1. hydroxylated monoclinic HfO2 (-111) facet with 2.3 terminal OH and 2.3 μ-OH groups per nm², Hf atom (in Cl3Hf; bonded to 3 Cl, and to 3 O of the surface) of the adsorbed product of the step O-H* + HfCl4 → O-HfCl3* + HCl, coverage = 0.76/nm2: r2SCAN ΔSCF on r2SCAN+rVV10 geometries (remark: not checked against measurements; the product may have lower forms; less sure for a transition metal in a compound) core-level Hf 4f7/2 binding-energy shift (relative to Hf bonded to 4 Cl in gaseous HfCl4) -2.29 eV, initial-state part of the Hf 4f7/2 shift (relative to Hf bonded to 4 Cl in gaseous HfCl4) -1.12 eV, final-state (screening) part of the Hf 4f7/2 shift (relative to Hf bonded to 4 Cl in gaseous HfCl4) -1.17 eV